Computed values

formula; symmetry; system; method; average DOS within approximately ±0.4 eV of the Fermi level [states/eV per atom]
TiNbMoCu; F-43m; -; HSE06 hybrid DFT; 0.693
In₅Te₂Se₂S; R3m; iodine replacing sulfur, on 1 of 4 sublattice sites; DFT (PBEsol); 0.419
9R-BaRuO₃; -; selenium replacing oxygen (site 1 of 2), on 1 of 18 sublattice sites; vdW-DF3-opt1; 0.601
Cu₄In; C2/c; magnesium replacing indium, on 1 of 6 sublattice sites; HSE06 hybrid DFT; 0.229